Simulation summary

LaZn3 (Pm-3m) by PBEsol -> crystal density 6.632 g/cm³, average nearest-neighbor distance 3.095 Å, a 4.378 Å, average Zn-site bond length (12 nearest neighbors) 3.095 Å
HfO8Sn3 (#71) by PBEsol -> crystal density 7.469 g/cm³, average nearest-neighbor distance 2.069 Å, a 6.428 Å, cell length b 6.759 Å, c-axis length 6.782 Å, mean Sn–neighbor distance (6 nearest neighbors) 2.076 Å
BaCd3O4 (#221) by PBEsol -> crystal density 7.423 g/cm³, average nearest-neighbor distance 2.469 Å, a 4.939 Å, mean Cd–neighbor distance (6 nearest neighbors) 2.469 Å, mean Ba–neighbor distance (6 nearest neighbors) 2.469 Å
MoNbRhTi (#216) by PBEsol -> crystal density 9.202 g/cm³, average nearest-neighbor distance 2.710 Å, a 6.259 Å, average Rh-site bond length (8 nearest neighbors) 2.710 Å
HfPd2Ga (Fm-3m) by PBEsol -> crystal density 12.05 g/cm³, average nearest-neighbor distance 2.743 Å, a 6.335 Å, average Ga-site bond length (8 nearest neighbors) 2.743 Å
BN (F-43m), +1.2% uniaxial strain along [110] by PBEsol -> crystal density 3.487 g/cm³, average nearest-neighbor distance 1.560 Å, shortest B–X distance (X in the first shell) 1.560 Å, first-shell B bond distance (max.) 1.571 Å, ⟨ε⊥⟩ -0.134 % [experiment: unstrained BN (cubic, F-43m): density 3.48 g/cm³ (theoretical full density)]
PbSe2Sn (#123) by PBEsol -> crystal density 7.331 g/cm³, average nearest-neighbor distance 3.014 Å, mean Pb–neighbor distance (6 nearest neighbors) 3.015 Å, mean Sn–neighbor distance (6 nearest neighbors) 3.015 Å
Ir (iridium), +1.5% biaxial strain in the (001) plane by PBEsol -> crystal density 22.31 g/cm³, average nearest-neighbor distance 2.713 Å, shortest Ir–X distance (X in the first shell) 2.713 Å, first-shell Ir bond distance (max.) 2.749 Å, out-of-plane strain ε⊥ for the (001) orientation -1.147 % [experiment: unstrained Ir (Fm-3m): density 22.4 g/cm³ (298 K, rounded value)]
LiAlSi (F-43m), +1% biaxial strain in the (110) plane by PBEsol -> crystal density 1.961 g/cm³, average nearest-neighbor distance 2.566 Å, shortest Li–X distance (X in the first shell) 2.569 Å, first-shell Li bond distance (max.) 2.579 Å, out-of-plane strain ε⊥ for the (110) orientation -0.414 %
ScAlN2 (P-4m2) by PBEsol -> crystal density 3.378 g/cm³, average nearest-neighbor distance 1.967 Å, a 3.252 Å, c-axis length 4.644 Å, average Sc-site bond length (4 nearest neighbors) 2.068 Å
2H-silicon carbide, started as wurtzite by PBEsol -> crystal density 3.214 g/cm³, average nearest-neighbor distance 1.884 Å, a 3.078 Å, c-axis length 5.051 Å, minimum distance from Si to any other atom 1.884 Å [experiment: density 3.2 g/cm³ (2H wurtzite, single crystal, X-ray density, X-ray diffraction), a = 3.082, c = 5.039 Å (α, hexagonal)]
Mg2AgPdSb2 (P-4m2) by PBEsol -> crystal density 6.531 g/cm³, average nearest-neighbor distance 2.729 Å, mean Pd–neighbor distance (8 nearest neighbors) 2.719 Å, mean Ag–neighbor distance (8 nearest neighbors) 2.792 Å